Computed values

Task: estimate the PBEsol on r²SCAN geometries result for Au migration by the vacancy mechanism in Al3Sc (space group Pm-3m) (on Al's site, paired with a vacancy of Al) (remark: not checked against measurements).
Answer: solute–vacancy binding energy (positive = attractive) -0.07 eV

Task: estimate the r²SCAN+rVV10 result for one Ar atom in a-HfO2 (at rest in the deepest energy well of a single cell, centered 2.48 Å from the closest atom of the undisturbed matrix, with a closest contact of 2.66 Å between Ar and O) (remark: a learned potential made the glass).
Answer: net charge on the Ar atom by Bader partitioning -0.02 e, Δr_max of the host atoms 0.21 Å and E_strain (glass) 0.22 eV

Q: What does ωB97X-D3(BJ) give for gaseous MoO2F2⁺ (doublet, cation of: difluorodioxomolybdenum)?
A: The maximum Hirshfeld atomic spin population for O is 0.86 and the Hirshfeld atomic spin population of each F is -0.01.

Task: estimate the GGA-PBEsol result for Ru on In's site in zinc-blende InP (space group F-43m) (charge +1) (remark: from a small supercell, whose images affect the defect strongly).
Answer: diagonal element of the isotropic on-site force-constant matrix of Ru 17.8 eV/Å²

Q: What does r²SCAN with HSE06 band edges give for Gd on Sn's site in rutile SnO2 (space group P42/mnm) (remark: a further charge may be stable; this method missed its lab check)?
A: The maximum stable charge state is 0.00 e and the lowest thermodynamically stable charge state is -1 e.

Q: What does r²SCAN ΔSCF give for the germanium–hydrogen complex (Ge_Al–H_i) in wurtzite AlN (space group P6_3mc, #186) (charge 0, atom: Al with 1 H at 1.80 Å and 4 N at 1.90 to 1.95 Å, 1.8 Å from the defect) (remark: such values missed their lab check, which had only other elements)?
A: The Al 2p core-level shift (CLS) referenced to the ideal bulk crystal is -0.03 eV, the initial-state term of ΔEB(Al 2p) (defective minus perfect crystal) is 0.06 eV and the ΔEB(Al 2p) due to final-state effects (vs. the pristine host) is -0.09 eV.

Task: estimate the PBE0-D3(BJ)//ωB97X-D3(BJ) result for the gas-phase dissociation IrO2H2 → Ir(O)H2 + O (remark: not checked against measurements).
Answer: BDE at 0 K 4.74 eV

Q: What does transition-state theory on HSE06-D3(BJ)//r²SCAN+rVV10 give for the etch step (*O)3SiF + HCOOH(g) → (*O)2SiF(OCHO) + *OH (HCOOH breaking the Si-O back bond) on a-SiO2 surface with OH coverage of 4.1 nm⁻² (cleavage of the 1.63 Å bond of the Si initially coordinated by F at 1.59 Å and O at 1.60, 1.61 and 1.63 Å, cell area 1.45 nm²) (remark: r2SCAN+rVV10 missed its lab check on barriers; one patch of a glass that a learned potential made; one site of one small amorphous model; the reference surface relaxed to a lower form; the surface is metastable, as it has a lower form)?
A: The log base 10 of the number of barrier crossings per second per open site from the gas at 250 °C and 1 Torr is -4.3, the log base 10 of the number of barrier crossings per second per open site from the gas at 600 °C and 1 Torr is -2.3, the log₁₀ of the surface reaction rate constant k (s⁻¹) from the adsorbed state at 25 °C is -9.0, the log₁₀ of the surface reaction rate constant k (s⁻¹) from the adsorbed state at 250 °C is -0.1 and the log₁₀ of the surface reaction rate constant k (s⁻¹) from the adsorbed state at 600 °C is 4.5.

Q: What does a mean-field microkinetic model on optB88-vdW//rev-vdW-DF2 (worse than guessing on published processes) give for Ir thermal ALD on Ir(111) with Ir(CH2CHCH2)3 as the precursor and H2O as the co-reactant (doses: 10 Pa for 2 s then 100 Pa for 10 s, with 5 s purges) (remark: this model missed its lab check; the precursor already loosens a ligand as it lands; the model has no sink for the precursor's carbon, so any that stays limits growth; no sign that the precursor is stable)?
A: The ALD window upper limit (scan range 50–400 °C) is 350 °C.

Task: estimate the rev-vdW-DF2 result for C2 adsorbed on Ni-terminated δ-Ni2Si(100) (axes b < a < c).
Answer: shortest C–Ni bond length between adsorbate and surface 1.91 Å, shortest C–Si bond length between adsorbate and surface 2.07 Å and d(C–C) in the adsorbate 1.34 Å

Task: estimate the HSE06 on r²SCAN+rVV10 geometries result for monoclinic (P21/c) Hf0.5Zr0.5O2 with Be on 3.12% of the cation sites and compensating vacancies on 1.56% of the O sites (clamped to the polar phase's (111) plane at +2% biaxial strain, in its own lowest orientation, one quasi-random Zr16Hf15BeO63 cell) (remark: not checked against measurements).
Answer: calculated band gap (counting any defect levels) 5.22 eV

Task: estimate the HSE06 on r²SCAN geometries result for a Zn atom (bonded to 4 O at 1.99 to 2.10 Å) in amorphous In-Zn oxide (In:Zn = 1:3) (defect-free, quenched sample 4) (remark: such values missed their lab check; a learned potential made the glass).
Answer: ⁶⁷Zn quadrupolar coupling constant C_Q 20.3 MHz

Q: What does dielectric-dependent range-separated hybrid r²SCAN give for Ge on Sn's site in free-standing monolayer SnO (remark: one charge is never the lowest in HSE06 (negative U); such values missed their lab check)?
A: The trap level Et − Ev (+/0) is 1.26 eV, the trap depth Ec − Et (+/0) is 4.36 eV and the vacuum-referenced (+1/0) charge transition level is -5.80 eV.

Task: estimate the r²SCAN+rVV10 result for the reaction BH2* → BH* + H* (decomposition of an adsorbed fragment; the group's H moves to a surface Si atom that is three or more bonds from its site, and its B atom bonds to a surface Si atom that is two bonds from its site) at the two atoms of one dimer (Si-BH2 and Si-H) on otherwise clean Si(001)-(2×1) with one subsurface C atom directly below the reaction site (A = 2.36 nm² per surface cell) (remark: the surface rearranged as it relaxed).
Answer: d(H–Si) at the TS (bond formed) 1.80 Å, d(B–Si) at the TS (bond formed) 2.02 Å, TS bond length of the B–H bond that is cleaved 1.42 Å and νi(TS), lower bound 192 cm-1

Q: What does ωB97X-D3(BJ) give for the transition state of the gas-phase protolysis AlF3 + HCOOH → Al(HCOO)F2 + HF (singlet path)?
A: The breaking Al–F bond length is 2.00 Å, the Mayer bond order (MBO) of the Al–F bond being broken is 0.41, the breaking H–O bond length is 1.72 Å, the Mayer bond order (MBO) of the H–O bond being broken is 0.05, the bond-forming Al···O distance is 1.86 Å and the Mayer bond order of the incipient Al···O bond is 1.04.

Task: estimate the PBE0-D4//rev-vdW-DF2 result for Hf(C5H5)2Cl2 as a crystalline solid (hypothetical P-1 molecular crystal with 4 formula units in the primitive cell, packing taken from the Zr analog) (remark: the same calculation in rev-vdW-DF2 missed its lab check on differences between like compounds; melting and decomposition are ignored; this method overstates metal-organics' vapor pressures, on average over tenfold).
Answer: log10 vapour pressure (Pa) at 25 °C -1.0, log10 vapour pressure (Pa) at 100 °C 2.3, log10 vapour pressure (Pa) at 150 °C 3.9, log10 vapour pressure (Pa) at 200 °C 5.1 and temperature for a sublimation pressure of 1 Torr 367 K

Task: estimate the r²SCAN with half a core hole result for an O atom (of a hydroxyl; neighbours Ga at 2.07 Å (which has 5 O), In at 2.23 Å (6 O), In at 2.25 Å (5 O); H at 0.978 Å; 0.98 Å from the defect) at interstitial H (charge +1; as a hydroxyl; nearest metals Ga at 2.5 Å, In at 2.7 Å, Zn at 2.7 Å, In at 2.9 Å and Ga at 2.9 Å) in a-InGaZnO (In:Ga:Zn = 1:2:1) (remark: such values missed their lab check; a learned potential made the glass).
Answer: O K-edge NEXAFS onset shift referenced to the same atom without the defect 2.07 eV and shift in the center of gravity of the O K-edge absorption relative to the same atom without the defect 1.33 eV

Q: What does r²SCAN ΔSCF on r²SCAN+rVV10 geometries give for a C atom (bonded to O and 2 C, and to W of the surface; one of 2 alike) of intact adsorbed hexafluoroacetylacetone (enol) on bare W(110) (coverage 0.88 per nm²) (remark: its lab check passed, but had no case like this)?
A: The C 1s core-level binding energy (CLBE, Fermi-level reference, aligned to one measured peak) is 285.59 eV.

Q: What does r²SCAN+rVV10 give for wurtzite GaN doped with 50% Lu on the cation sites (σ = 0, Ga24Lu24N48 SQS (one configuration), homogeneous P reversal, wurtzite → h-BN-like → inverted wurtzite) (remark: not checked against measurements)?
A: The energy barrier for polarization reversal is 129.1 meV per formula unit, the energy difference between the reversed and initial states at fixed dopant positions is 4.3 meV per formula unit and the switched charge density along c divided by two (Ps) is 95.0 μC/cm2.

Task: estimate the transition-state theory with Eckart tunneling on PW6B95-D3(BJ)//ωB97X-D3(BJ) result for the gas-phase protolysis MoO2Cl2 + (CH3)3CNH2 → MoO2((CH3)3CNH)Cl + HCl (remark: the same calculation in ωB97M-V missed its lab check on rates).
Answer: log10 of the high-pressure-limit rate constant (cm³ molecule⁻¹ s⁻¹) at 100 °C -20.9, log10 of the high-pressure-limit rate constant (cm³ molecule⁻¹ s⁻¹) at 200 °C -19.8, log10 of the high-pressure-limit rate constant (cm³ molecule⁻¹ s⁻¹) at 300 °C -19.0 and log10 of the high-pressure-limit rate constant (cm³ molecule⁻¹ s⁻¹) at 400 °C -18.4

Q: What does GGA-PBEsol give for In on Co's site in Co (space group Fm-3m) (remark: the same calculation in RPBE missed its lab check)?
A: The trace of the relaxation volume tensor is 8.2 Å^3, the biaxial strain coefficient of the formation energy, (111) plane, tensile strain positive is -179 meV/% and the strain derivative of the defect formation energy under uniaxial tension along [100] is -33 meV/%.

Q: What does LAK on r²SCAN geometries give for an O atom (bonded to 3 Ga; 2.78 Å from the defect) at interstitial H (charge -1; as a hydroxyl; nearest metals Ga at 2.4 Å, Ga at 2.5 Å, Zn at 2.5 Å, Ga at 2.6 Å and In at 2.7 Å) in InGaZnO4 (amorphous, quench rate = 3 K/ps) (remark: such values missed their lab check; a learned potential made the glass; metals trap two of the electrons, and in HSE06 such forms are almost never as stable as charge +1; includes a lasting rearrangement of the glass)?
A: The ¹⁷O C_Q is 5.97 MHz.

Task: estimate the PBE0-D3(BJ)/SMD//B3LYP-D4 result for the aqueous cleavage of the Si-O bond of Si(OH)2-O in the ring Si(OH)2O(Si(OH)2O)2 (a cluster model of strained SiO2) by HF (associative attack at 1 molar etchant, with 3 more water molecules included explicitly) (remark: this method missed its lab check).
Answer: Gibbs free energy of association of the separated reactants into the reactant complex at 25 °C 3.1 kJ/mol, Gibbs energy of activation for TS1 measured from the separated reactants (Si-F formation and H transfer, 25 °C) 46.5 kJ/mol, relative Gibbs energy of the intermediate adduct (25 °C, separated reactants taken as zero) 35.5 kJ/mol, ΔG‡ of the second TS (Si–O scission with H transfer, 25 °C) measured from the separated reactants 40.8 kJ/mol and free energy of the product complex with respect to the isolated reactants at 25 °C -5.5 kJ/mol

Task: estimate the RPBE at r²SCAN's lattice result for the boron–hydrogen complex (B_Si–H_i) in β-Si3N4 (space group P6_3/m, #176) (charge 0, C1 symmetry, local vibrational mode: the 3rd highest of 4, mainly a stretch of N-B) (remark: may lie within the host's longitudinal optical band).
Answer: ν_harm 1141 cm-1

Task: estimate the rev-vdW-DF2//r²SCAN+rVV10 result for octafluorocyclobutane adsorbed on a free monolayer of WSe2 (intact molecule, surface coverage 0.66 nm^-2) (remark: not checked against measurements).
Answer: energy of adsorption, negative when adsorption is favorable -0.27 eV

Task: estimate the r²SCAN result for a vacancy of Se next to interstitial H in zinc-blende ZnSe (space group F-43m) (charge +1, C2v symmetry, local vibrational mode: the 3rd highest of 3, a bend or wag of H across its bonds to Zn and Zn).
Answer: deuterium isotopic shift Δν in the harmonic approximation (D substituted for the defect H) -179.7 cm-1 and H/D wavenumber ratio in the harmonic approximation on deuteration of the defect 1.408

Task: estimate the r²SCAN+rVV10 result for a gain peak (mostly the symmetric C-H stretch of CH3 bonded to N) in the infrared difference spectrum (after less before, reacting groups only, field normal to the surface, 20 cm-1 line width) of the step Si-H* + Hf(NEtMe)4 → Si-NEtMe* + HfH(NEtMe)3 on H-terminated Si(100)-(2×1) (one H per dimer atom) (in-plane cell area of 1.2 nm²) (remark: not checked against measurements; this method's intensities are noisy on Si and Ge, and weak ones by twofold or more; the product may have lower forms).
Answer: ΔIIR gained per cell (equal-height single line) 12 km/mol

Q: What does HSE06 give for Co_N in free-standing monolayer h-BN (remark: such values missed their lab check)?
A: The trap level Et − Ev (+/0) is 1.39 eV, the vacuum-referenced (+1/0) charge transition level is -5.18 eV, the trap level Et − Ev (0/-) is 4.86 eV and the vacuum-referenced (0/-1) charge transition level is -1.71 eV.

Task: estimate the ωB97M-V//ωB97X-D3(BJ) result for the dissociation of an isolated SnBr2 molecule into SnBr and Br⁻ upon capture of a free electron (remark: not checked against measurements).
Answer: thermodynamic threshold (T = 0 K) 0.01 eV

Task: estimate the r²SCAN-D4//ωB97X-D3(BJ) result for the product complex of the gas-phase ligand exchange Cu(acac)2 + Zn(C2H5)2 → Cu(C2H5)(acac) + Zn(C2H5)(acac) (doublet; acac: acetylacetonate) (remark: not checked against measurements).
Answer: H_rel (298 K, separated reactants as zero) -66.0 kJ/mol

Task: estimate the LAK + Boltzmann transport with a constant mean free path result for TaIr (space group Pmma) (r2SCAN structure, axes b < c < a) (remark: the same calculation in r2SCAN missed its lab check).
Answer: effective carrier density derived from the magnitude of the averaged Hall coefficient at 295 K 28.9 ×10²² cm⁻³ and Hall mobility μH at 295 K per nanometer of mean free path 0.242 cm²/(V s)

Task: estimate the LAK on r²SCAN geometries result for an In atom (neighbours O at 2.13, 2.14, 2.14, 2.15 and 2.24 Å; nearest metal Ga at 3.26 Å; 5.5 Å from the defect) at an O vacancy holding one H (charge 0; as H on metal; the missing O was bonded to 3 In; nearest metals In at 2.1 Å, In at 2.1 Å, In at 3.1 Å, In at 3.7 Å and Ga at 3.7 Å) in a-InGaZnO (In:Ga:Zn = 10:1:1) (remark: a learned potential made the glass; it may ionize in a larger cell; this form is never the stable one in HSE06).
Answer: s contribution to the local spin moment in the PAW sphere 0.006 electrons, p-projected spin density integrated over the atomic PAW sphere 0.002 electrons and d-projected spin population within the atomic PAW sphere 0.001 electrons